Computed values

Compound & Symmetry & Theory & Remark & Result \\
\hline
USbTe & #129 & r²SCAN+rVV10 & - & interband ε2 (0.5 eV) 22; interband ε2 (0.75 eV) 20; interband ε2 (1 eV) 31; interband ε2 (1.25 eV) 12; interband ε2 (1.5 eV) 7.7; interband ε2 (2 eV) 5.4 \\
sodium manganese orthophosphate & #63 & r²SCAN+U & - & mean electron effective mass 0.48 electron masses \\
YRh2Al & Fm-3m & DFT-r2SCAN & metallic, and in good metals electrons carry most of the heat & bulk over shear modulus 2.70; longitudinal sound speed 5.29 km/s; transverse sound speed 2.63 km/s; mean sound speed 2.96 km/s; Debye temperature 346 K; minimum lattice thermal conductivity 0.91 W/(m K) \\
SrHfCu4Al2 & #187 & DFT-r2SCAN & - & net spin moment (with spin-orbit coupling) 0.47 μB per formula unit \\
Cs2KAu3As2 & #166 & r²SCAN+rVV10 & - & electron mass (in the ab plane) 0.51 m_e; electron mass (along c) 1.7 m_e \\
Au4ZnIn2Sn3 & #156 & DFT-r2SCAN & - & interband ε2 (3 eV) 8.8; interband ε2 (5 eV) 4.0 \\
Cs2PbZn2S4 & #12 & r²SCAN+rVV10 & - & volume 27.1 Å³ per atom \\
C10H8FNO2S & P-1 & r²SCAN+rVV10 shifted to the HSE06 gap & - & refractive index at long wavelengths 1.74; electronic permittivity 3.04; refractive index at 589 nm 1.78; birefringence at long wavelengths 0.285; birefringence at 589 nm 0.312; Abbe number 29 \\